DFT results

SevenNet-0 (machine-learned potential) predicts that neutral V_{Ba} (site 2 of 2) in Ba3Ti2PbO9 in #164 (30-site supercell, all Δμ = 0 relative to the elemental phases) has a formation energy of 7.82 eV.
LAK gives Mg3Te2Se in #71 (remark: doubtful) a mean electron effective mass of 0.24 m_e.
PBEsol predicts that Sn_{Si} in YSi2 (yttrium disilicide) in #191 (substitution level 1/16) (remark: doubtful) has a substitution energy of 0.97 eV.
HSE06 gives Ge substituting for Sn in Cs2ZnSnTe4 in I-42m (1 in 4) (remark: doubtful: it includes the strain energy of another functional's geometry) a substitution energy of 0.47 eV.
PBEsol predicts that Al_{Ni} (next to 4 Fe and 8 Ni) in FePtPdNi5 in #123 (substitution level 1/20) has a lattice constant a of 3.690 Å, a lattice constant c of 6.920 Å, a mean distance from the doped site to its 12 nearest neighbours of 2.522 Å and a change in volume per atom of 0.514 %.
MS-B86bl gives YPtAs in #194 a density of states within about 0.4 eV of the Fermi level of 0.271 states/eV per atom.
HLE17 gives a (11-20) slab of NaBC in #194 (film thickness 5.6 Å) an ionization energy of 3.44 eV.
r²SCAN predicts that In_{Sn} (next to 2 Si and 2 Sn) in Sn3Ge8Si in #25 (substitution level 1/12) has a substitution energy of 0.01 eV.
BEEF-vdW predicts that neutral Ta_{Nb} in TiTaNb2Co8 in #115 (24-site supercell, all Δμ = 0 relative to the elemental phases) (remark: doubtful: it includes the strain energy of another functional's geometry) has a formation energy of -0.18 eV.
HSE12s+SOC gives a (100) slab of ordered GaP0.8Sb0.2 in #82 (film thickness 17.6 Å) an electron affinity of 3.37 eV.
SOGGA predicts that a (001)-oriented film of Ag4SnSe5 (~8 Å thick, outermost Sn replaced by Zr) (remark: doubtful) has a density of states within about 0.2 eV of the Fermi level of 0.540 states/eV per atom.
PBEsol+DMFT predicts that IrCo4 in #139 has a largest lasting moment of a d shell in the paramagnet of 0.856 μB, a largest instantaneous moment of a d shell of 1.633 μB and a mass enhancement of the quasiparticles of 2.152.
HSE06 predicts that MgS in F-43m has a lattice constant a of 5.659 Å, a density of 2.066 g/cm³, a mean distance to the nearest neighbour of 2.450 Å and a mean distance from S to its 4 nearest neighbours of 2.450 Å. Experimentally, it has a = 5.62 Å (zincblende). Experimentally, MgS (cubic, Fm-3m) has a density of 2.68 g/cm³ (theoretical density).
LDA gives the (100) surface of In6PSb5 in C2 (13.6 Å film) (remark: doubtful: it includes the strain energy of another functional's geometry) a surface energy of 0.54 J/m2.
HSE06 gives Fe_{Mo} in MgMoIr2 in #123 (substitution level 1/8) a density of states within about 0.4 eV of the Fermi level of 0.382 states/eV per atom, a spin polarisation near the Fermi level of -1.20 %, a net spin moment of the cell of 3.126 μB and a largest spin moment on one atom of 3.585 μB.
SevenNet-l3i5 (machine-learned potential) gives Ge_{Bi} (3-fold site) in LuBiO3 in #9 (substitution level 1/8) (remark: doubtful) a substitution energy of 0.04 eV.
rev-vdW-DF2 predicts that neutral Si_{i} in La2RhSi3 in #191 (24-site supercell, all Δμ = 0 relative to the elemental phases) (remark: doubtful: it includes the strain energy of another functional's geometry) has a formation energy of 1.91 eV.
r²SCAN+rVV10 gives the (100) surface of MnRh2Sb in I4/mmm (6.1 Å film) a work function of 4.50 eV.
vdW-DF-cx gives Bi substituting for Sn in Na2CdSnBr6 in R3 (1 in 4) a calculated widest gap near the Fermi level of 1.823 eV and a calculated gap between filled and empty levels of 0.000 eV.
PBEsol+DMFT gives KTi3O6 in #11 (remark: doubtful: the result may have an error that comes from the set-up or the analysis) a largest lasting moment of a d shell in the paramagnet of 0.389 μB, a largest instantaneous moment of a d shell of 1.289 μB and a mass enhancement of the quasiparticles of 1.229.
r²SCAN predicts that Zn_{Ru} in Ca2Ru2O7 in #141 (substitution level 1/8) has a substitution energy of 1.55 eV.
HSE06 gives Al_{Sn} (next to 11 Ag and 1 Sn) in Ag8Sn3 in #12 (substitution level 1/9) (remark: doubtful: it includes the strain energy of another functional's geometry) a substitution energy of -0.10 eV.
SevenNet-l3i5 (machine-learned potential) gives Ba2LaRuS5O in #107 (remark: not the ground state) a volume of 24.3 Å³/atom.
PBEsol predicts that neutral V_{Al} (site 3 of 4) in In2Al2N3As in #6 (32-atom host supercell) (remark: doubtful) has a density of states within about 0.4 eV of the Fermi level of 0.166 states/eV per atom.
HSEsol predicts that As substituting for Ge (next to 3 Ge and 1 Sn) in Sn3Ge2 in Cm (1 in 12) has a density of states within about 0.4 eV of the Fermi level of 0.090 states/eV per atom.
HSEsol predicts that a neutral W-on-V antisite in Nb2VWC3 in R3m (28-atom cell) has a density of states within about 0.4 eV of the Fermi level of 0.281 states/eV per atom.
PBEsol predicts that a (010)-oriented film of MnFe3Co (thickness ≈ 8 Å, indices referred to the ordered cell, Pt substituted for the outermost Mn) has a mean distance to the nearest neighbour of 2.374 Å, a height between the outermost atoms of 6.249 Å and a distance from a replaced site to the nearest atom of the rest of the film of 2.504 Å.
HISS predicts that Cu_{Co} in CoPtO4 in #109 (substitution level 1/4) (remark: doubtful: the cell isn't fully relaxed) has a density of states within about 0.4 eV of the Fermi level of 0.010 states/eV per atom, a net spin moment of the cell of 6 μB and a largest spin moment on one atom of 1.187 μB.
rVV10 predicts that Ca substituting for Pt in PtTe in R-3m (7.14% Ca) has a density of states within about 0.4 eV of the Fermi level of 0.580 states/eV per atom.
MACE-MPA-0+D3(BJ) (machine-learned potential) predicts that a sheet of Be2H3BO5 in P1 (1 layer) has a cleavage energy of 2.10 J/m2.
MS-PBEl gives Eu2PBr in R-3m a net magnetic moment of 3.50 μB/atom.
SCAN+rVV10 predicts that neutral Ga_{Al} (site 1 of 2) in ordered Ga0.75Al0.25P0.375As0.625 in #6 (32-site supercell, all Δμ = 0 relative to the elemental phases) (remark: doubtful: it includes the strain energy of another functional's geometry) has a formation energy of 0.46 eV.